Computed values

Q: What does r²SCAN give for melilite-type Ca2BeSi2O7?
A: The highest piezoelectric coupling k² for thickness-shear vibration is 6.0 %, the largest transverse piezoelectric stress coefficient e31,f of a film clamped in plane is 0.59 C m⁻² and the maximum piezoelectric energy-harvesting FOM (e31,f)²/(ε_0ε_r) is 4.6 GPa.